Task: estimate the LDA result for neutral C_{i} in VNi2Si3 (space group P-4m2) (24-atom cell).
Answer: density of electronic states g(E) within roughly 0.4 eV on either side of the Fermi level 0.548 states/eV per atom